First-principles data

| crystal | symmetry | system | theory | remark | result |
|---|---|---|---|---|---|
| tetragonal CsF₂ | I4/mmm | - | optB88-vdW | - | electronic DOS in a window of about ±0.4 eV centered on the Fermi energy 0.601 states/eV per atom |
| trigonal Ta₂Sn₃SSe₉ | P3m1 | neutral point defect Va_{Se} (site 2 of 9), periodic cell with 45 atoms | rev-vdW-DF2 | - | electronic DOS in a window of about ±0.4 eV centered on the Fermi energy 0.310 states/eV per atom |
| hexagonal Ti₄InGeN₂ | P6̄m2 | point defect C_{N}, 1 of 8 replaced | PBEsol | - | electronic DOS in a window of about ±0.4 eV centered on the Fermi energy 0.507 states/eV per atom |
| monoclinic La₂AuGe | P2₁/m | neutral point defect Au_{Ge}, periodic cell with 32 atoms | r2SCAN | - | electronic DOS in a window of about ±0.4 eV centered on the Fermi energy 0.901 states/eV per atom |
| tetragonal Y₄FeZn₃ | P4/mmm | point defect Ga_{Zn} (14-fold site), 1 of 12 replaced | PBEsol | - | electronic DOS in a window of about ±0.4 eV centered on the Fermi energy 1.021 states/eV per atom; spin polarization near EF -27.87 %; largest local spin magnetic moment μ_spin 1.653 Bohr magnetons |
| CrFe4Rh | F-43m | - | HSE06 | - | electronic DOS in a window of about ±0.4 eV centered on the Fermi energy 0.527 states/eV per atom; spin polarization near EF -28.02 %; largest local spin magnetic moment μ_spin 3.600 Bohr magnetons |
| orthorhombic HfNbN₂ | Pbcm | - | r²SCAN+SOC | - | electronic DOS in a window of about ±0.4 eV centered on the Fermi energy 0.298 states/eV per atom |
| IrRhSn | Pnma | - | r2SCAN | - | electronic DOS in a window of about ±0.4 eV centered on the Fermi energy 0.604 states/eV per atom; mixing energy relative to Rh₂Sn and Ir₂Sn in the Pnma structure 0.856 meV per atom |
| monoclinic Co₃Ni₄Al₇ | Pm | neutral point defect Va_{Al} (site 1 of 7), periodic cell with 28 atoms | PBEsol | - | electronic DOS in a window of about ±0.4 eV centered on the Fermi energy 0.543 states/eV per atom |
| Hf2Ti2S5Se3 | Pm | Bi substituting for Se (site 1 of 3), 1 in 6 | rVV10 | - | electronic DOS in a window of about ±0.4 eV centered on the Fermi energy 0.372 states/eV per atom |
| Zr4Ta2NiGe2 | Amm2 | - | PBEsol | - | electronic DOS in a window of about ±0.4 eV centered on the Fermi energy 0.736 states/eV per atom; mixing energy relative to Zr₆NiGe₂ and Ta₆NiGe₂ in the P6̄2m structure 72 meV per atom |
| CaY2In9 | P4/mmm | neutral In vacancy (site 2 of 4), 24-atom cell | LDA | doubtful | electronic DOS in a window of about ±0.4 eV centered on the Fermi energy 0.508 states/eV per atom |
| rhombohedral MgLaAu₄Zn₂ | R3̄m | point defect Mn_{Mg}, 1 of 4 replaced | r2SCAN | - | electronic DOS in a window of about ±0.4 eV centered on the Fermi energy 0.408 states/eV per atom; spin polarization near EF -3.45 %; cell spin magnetic moment 4.365 Bohr magnetons; largest local spin magnetic moment μ_spin 4.295 Bohr magnetons |
| monoclinic Rh₈Pt₃ | C2/m | - | optPBE-vdW | - | electronic DOS in a window of about ±0.4 eV centered on the Fermi energy 1.544 states/eV per atom |
| trigonal NbW₃Se₇Te | P3m1 | point defect I_{Se} (site 4 of 7), 1 of 21 replaced | r²SCAN+D3(BJ) | - | electronic DOS in a window of about ±0.4 eV centered on the Fermi energy 0.208 states/eV per atom |
| TaCu3 | P4/mmm | neutral Cu vacancy (13-fold site), 32-atom cell | BLYP | - | electronic DOS in a window of about ±0.4 eV centered on the Fermi energy 0.606 states/eV per atom |
| orthorhombic V₅W₃ | Cmmm | - | r2SCAN | - | electronic DOS in a window of about ±0.4 eV centered on the Fermi energy 1.095 states/eV per atom; modulus of rigidity (Hill average) 70.15 GPa; Young's modulus E in the Hill approximation 191.7 GPa; Poisson's ratio νH in the Hill approximation 0.366; speed of sound (longitudinal, polycrystalline) 5.319 km s⁻¹; aggregate shear-wave velocity VS 2.444 km s⁻¹ |
| TaW3Se5Te3 | P3m1 | neutral Te vacancy (site 1 of 3), 48-atom cell | rev-vdW-DF2 | doubtful: the cells may differ in a second way, such as a distortion that only some of them made, so their differences needn't come from the stated change | electronic DOS in a window of about ±0.4 eV centered on the Fermi energy 0.313 states/eV per atom |
| tetragonal Mo₆PtAl | P4̄m2 | - | mBEEF | - | electronic DOS in a window of about ±0.4 eV centered on the Fermi energy 0.744 states/eV per atom |
| Ru5PdGa5Pb | P1 | far pair | r2SCAN | - | electronic DOS in a window of about ±0.4 eV centered on the Fermi energy 0.464 states/eV per atom |
| Y4HfC5 | I4/m | - | GAM | - | electronic DOS in a window of about ±0.4 eV centered on the Fermi energy 0.683 states/eV per atom |
| RhPt2 | I41/amd | - | HISS | - | electronic DOS in a window of about ±0.4 eV centered on the Fermi energy 1.124 states/eV per atom |
| Ta2CrCo3 | R-3m | - | HISS | - | electronic DOS in a window of about ±0.4 eV centered on the Fermi energy 0.453 states/eV per atom |
| hexagonal SrPdTe | P6̄m2 | - | optB88-vdW | - | electronic DOS in a window of about ±0.4 eV centered on the Fermi energy 0.174 states/eV per atom |